DFT results

## gadolinium disulfide [P21/c], (0 0 1)-oriented surface, film thickness 11.6 Å
PBEsol results
calculated band-gap energy: 1.13 eV

## K2NiF4-type C2S, (1 0 0)-oriented surface, film thickness 8.9 Å
SG4 results
electron affinity χ: 1.39 eV

## V3Ta2NbC6 [P4mm]
PBEsol results
density of states within about 0.4 eV of the Fermi energy: 0.473 states/eV per atom

## cotunnite hafnium dioxide [Pnma], Lu dopant on a Hf site, sublattice concentration 1/8
r²SCAN+rVV10 results
substitution energy: 2.47 eV

## SrAu2AgZn2 [P-3m1], (11-20) surface, 8.9 Å film
r²SCAN+D4 results
remark: doubtful
density of states within about 0.2 eV of the Fermi energy: 0.434 states/eV per atom

## TiNbWAl5 [P4/mmm], Ta substituting for W, 1 in 4
r²SCAN results
density of states within about 0.4 eV of the Fermi energy: 0.470 states/eV per atom

## InGaAl2Sb4 [Amm2], neutral Ga-on-Al antisite (site 2 of 2), 32-atom cell
r²SCAN results
average outward breathing displacement of the defect's nearest neighbours: -0.008 angstrom
largest displacement magnitude among host-lattice atoms: 0.015 angstrom

## InAl2As3 [Pmn21], (010) surface, 12.4 Å film
PBEsol results
ionisation energy: 5.09 eV

## Rh6Al6Si2Ge [R-3]
MS0 results
remark: doubtful: it includes the strain energy of another functional's geometry
mixing enthalpy with respect to P-3m1 Rh2Al2Si and P-3m1 Rh2Al2Ge: 0.579 meV/atom

## TiNbSi [P31m], Mg substituting for Ti, 1 in 9
r²SCAN+SOC results
density of states within about 0.4 eV of the Fermi energy: 0.531 states/eV per atom

## Mn2Ge [P-62m]
r²SCAN results
c13: 99.28 GPa
c33: 138.0 GPa
c44: 89.16 GPa
maximum local spin moment: 3.471 μB
Voigt-Reuss-Hill Poisson ratio ν_VRH: 0.273
longitudinal acoustic velocity (polycrystalline average): 5.368 km/s

## MnAu7 [I4/mmm], neutral Mn-on-Au antisite (site 2 of 3), Au-rich case, periodic cell with 32 atoms
BLYP results
remark: doubtful: it includes the strain energy of another functional's geometry
E_f: -1.65 eV